formula, case, functional, remark, electron affinity [eV]
As4Se3S3, 2D slab, DFT-r2SCAN, doubtful, 3.62